{"formula": "KBiTi2O6", "sg": "Fm-3m", "case": "at 4 GPa", "xc": "HSE06+D3(BJ)-ATM", "computed direct band gap [eV]": 3.350, "experimental value": "K0.5Bi0.5TiO3 (alloy, P4mm) at ambient pressure: optical gap 3.01 eV (ceramic, direct, (αhν)^2 plot, UV-visible Tauc plot)"}